Relaxed structures from a DFT study of these cases:
- Ir in place of one Ti atom 1.3 Å below the Al-terminated γ-TiAl(110) surface; indices of the four-atom cell
- Ir in place of one Ti atom 4.2 Å below the Al-terminated γ-TiAl(110) surface; indices of the four-atom cell

They can include metastable forms, forms that only their symmetry keeps from distorting, and reference structures, such as a clean host or a free molecule. Many lattices were held, and may come from another functional. Learned potentials proposed many of the starting structures, and made any amorphous part.

A slab (30 Al, 1 Ir and 23 Ti atoms), relaxed in rev-vdW-DF2 with the first 18 atoms held:
54
Lattice="8.5959 0 0 -2.7507 7.9604 0 0 0 24.7" pbc="T T F"
Al 4.298 0 5.5
Al -0.459 1.327 5.5
Al 3.381 2.654 5.5
Al -1.375 3.98 5.5
Al 2.464 5.307 5.5
Al -2.292 6.634 5.5
Ti 1.92 0.663 6.904
Ti 5.759 1.99 6.904
Ti 1.003 3.317 6.904
Ti 4.842 4.644 6.904
Ti 0.086 5.97 6.904
Ti 3.925 7.297 6.904
Al 4.298 0 8.307
Al -0.459 1.327 8.307
Al 3.381 2.654 8.307
Al -1.375 3.98 8.307
Al 2.464 5.307 8.307
Al -2.292 6.634 8.307
Ti 1.922 0.661 9.724
Ti 5.763 1.992 9.739
Ti 1.003 3.317 9.747
Ti 4.839 4.641 9.739
Ti 0.084 5.972 9.724
Ti 3.926 7.297 9.728
Al 4.306 0.004 11.107
Al 8.132 1.338 11.125
Al 3.378 2.661 11.126
Al -1.372 3.971 11.126
Al 2.47 5.295 11.125
Al 6.296 6.629 11.107
Ti 1.914 0.66 12.463
Ti 5.766 1.99 12.533
Ti 4.836 4.641 12.533
Ti 0.092 5.971 12.462
Ti 3.926 7.296 12.496
Ti 1.003 3.316 12.602
Al 8.107 1.33 13.932
Al 3.381 2.68 13.928
Al 7.221 3.95 13.927
Al 2.496 5.3 13.931
Al -2.287 6.645 13.897
Al 1.543 7.946 13.897
Ti 1.929 0.684 15.232
Ti 0.079 5.943 15.232
Ir 1.004 3.313 15.26
Ti 5.617 1.963 15.406
Ti 4.987 4.664 15.406
Ti 3.926 7.294 15.367
Al -0.411 1.406 16.579
Al 3.256 2.715 16.591
Al -1.247 3.912 16.59
Al 2.419 5.22 16.578
Al -2.18 6.704 16.624
Al 1.437 7.884 16.623

A slab (30 Al, 1 Ir and 23 Ti atoms), relaxed in rev-vdW-DF2 with the first 18 atoms held:
54
Lattice="8.5959 0 0 -2.7507 7.9604 0 0 0 24.7" pbc="T T F"
Al 4.298 0 5.5
Al -0.459 1.327 5.5
Al 3.381 2.654 5.5
Al -1.375 3.98 5.5
Al 2.464 5.307 5.5
Al -2.292 6.634 5.5
Ti 1.92 0.663 6.904
Ti 5.759 1.99 6.904
Ti 1.003 3.317 6.904
Ti 4.842 4.644 6.904
Ti 0.086 5.97 6.904
Ti 3.925 7.297 6.904
Al 4.298 0 8.307
Al -0.459 1.327 8.307
Al 3.381 2.654 8.307
Al -1.375 3.98 8.307
Al 2.464 5.307 8.307
Al -2.292 6.634 8.307
Ti 1.956 0.672 9.746
Ti 0.969 3.308 9.745
Ti 4.851 4.653 9.7
Ti 0.086 5.971 9.716
Ti 3.918 7.284 9.696
Ti 5.761 1.985 9.758
Al 4.311 0.044 11.139
Al 8.089 1.357 11.127
Al 3.413 2.631 11.123
Al 7.216 3.955 11.134
Al 2.479 5.327 11.097
Al 6.287 6.623 11.098
Ti 1.8 0.653 12.48
Ti 1.113 3.337 12.478
Ti 4.828 4.621 12.468
Ti 0.092 5.981 12.48
Ti 3.929 7.346 12.474
Ir 5.731 2.081 12.574
Al 4.321 0.027 13.861
Al 8.094 1.343 13.867
Al 3.411 2.618 13.866
Al 7.224 3.949 13.861
Al 2.489 5.32 13.891
Al 6.285 6.607 13.889
Ti 1.958 0.638 15.265
Ti 5.771 1.956 15.308
Ti 0.991 3.291 15.263
Ti 4.853 4.632 15.326
Ti 0.091 5.944 15.3
Ti 3.939 7.249 15.346
Al -0.443 1.3 16.597
Al 3.389 2.626 16.597
Al -1.356 3.948 16.603
Al 2.462 5.267 16.622
Al -2.267 6.616 16.624
Al 1.549 7.933 16.605
